When a surface Cu atom (bonded to 9 Cu, and to O of the adsorbate; 0.1 Å above the adsorbate-free surface's top heavy atom; one of 2 alike) beside intact adsorbed Al(OMe)3 on bare Cu(111) (coverage 1.14 per nm²) is calculated with r2SCAN+rVV10, the shortest bond length Cu-Cu is 2.51 Å, the longest bond length Cu-Cu is 2.59 Å and the bond length Cu-O (to the adsorbate) is 2.10 Å.